DFT results

We ran PBEsol on In₂NiLa in Cmmm and found that its calculated band-gap energy is 0.00 eV.

We ran r2SCAN0 on ordered PbSe₀.₆Te₀.₄ in C2/m (biaxial ε∥ = -0.8%, (0001) plane) and found that its calculated band-gap energy is 1.55 eV.

We ran PBEsol+SOC on HfTi₃CP₃ in R3m (-4.5% uniaxial strain parallel to [0001]) and found that its calculated band-gap energy is 0.00 eV.

When ordered InP₀.₅As₀.₅ in P-4m2 is calculated with HSE06, the calculated band-gap energy is 1.15 eV.